detailed balance with unit sticking on optB88-vdW//rev-vdW-DF2 predicts that H2* on Al/Ru-terminated RuAl(110) (remark: the same calculation in rev-vdW-DF2 missed its lab check on binding energies) has a log10 of the desorption rate constant in s⁻¹ (200 °C) of 7.4, a log10 of the desorption rate constant in s⁻¹ (300 °C) of 8.6 and a log10 of the desorption rate constant in s⁻¹ (400 °C) of 9.4. detailed balance with unit sticking on rev-vdW-DF2 predicts that Cu(dmap)2 adsorbed on Al/Cu-terminated η2-CuAl(001) (axes b < c < a) (dmap: 1-dimethylamino-2-propoxide) (remark: this method missed its lab check on binding energies) has a log10 of the desorption rate constant in s⁻¹ (200 °C) of -32.7, a log10 of the desorption rate constant in s⁻¹ (300 °C) of -23.6 and a log10 of the desorption rate constant in s⁻¹ (400 °C) of -17.2. detailed balance with unit sticking on r2SCAN+rVV10//rev-vdW-DF2 predicts that CH4 adsorbed on Si/Ti-terminated Ti5Si3(0001) (remark: the same calculation in rev-vdW-DF2 missed its lab check on binding energies; run without spin, with rev-vdW-DF2's change with spin added; the program warned about an electronic state) has a log10 of the desorption rate constant in s⁻¹ (200 °C) of 11.4, a log10 of the desorption rate constant in s⁻¹ (300 °C) of 11.7 and a log10 of the desorption rate constant in s⁻¹ (400 °C) of 11.9. detailed balance with unit sticking on optB88-vdW//rev-vdW-DF2 predicts that MoO2Br2 adsorbed on Si-terminated Mo5Si3(110) (remark: the same calculation in rev-vdW-DF2 missed its lab check on binding energies) has a log10 of the desorption rate constant in s⁻¹ (200 °C) of -10.4, a log10 of the desorption rate constant in s⁻¹ (300 °C) of -5.3 and a log10 of the desorption rate constant in s⁻¹ (400 °C) of -1.7. detailed balance with unit sticking on rev-vdW-DF2 predicts that SiF2 adsorbed at the Si-terminated ZrSi2(021) surface, indexed with c < a < b (remark: this method missed its lab check on binding energies) has a log10 of the desorption rate constant in s⁻¹ (200 °C) of -4.5, a log10 of the desorption rate constant in s⁻¹ (300 °C) of -0.8 and a log10 of the desorption rate constant in s⁻¹ (400 °C) of 1.7. detailed balance with unit sticking on optB88-vdW//rev-vdW-DF2 gives Al(N(CH3)2)Cl2 adsorbed on Al/Cu-terminated θ-CuAl2(101) (remark: the same calculation in rev-vdW-DF2 missed its lab check on binding energies) a log10 of the desorption rate constant in s⁻¹ (200 °C) of -4.9, a log10 of the desorption rate constant in s⁻¹ (300 °C) of -1.0 and a log10 of the desorption rate constant in s⁻¹ (400 °C) of 1.7. detailed balance with unit sticking on optB88-vdW//rev-vdW-DF2 predicts that SiHCl3 adsorbed on Ni/Si-terminated NiSi(010) (axes b < a < c) (remark: the same calculation in rev-vdW-DF2 missed its lab check on binding energies; some starts fell apart, so it may be short-lived) has a log10 of the desorption rate constant in s⁻¹ (200 °C) of 7.0, a log10 of the desorption rate constant in s⁻¹ (300 °C) of 8.7 and a log10 of the desorption rate constant in s⁻¹ (400 °C) of 9.9. detailed balance with unit sticking on optB88-vdW//rev-vdW-DF2 predicts that c-C(CCH2)CHCHCHCH on CoSi2(110) with mixed Co/Si termination (remark: the same calculation in rev-vdW-DF2 missed its lab check on binding energies) has a log10 of the desorption rate constant in s⁻¹ (200 °C) of -9.5, a log10 of the desorption rate constant in s⁻¹ (300 °C) of -4.4 and a log10 of the desorption rate constant in s⁻¹ (400 °C) of -0.8.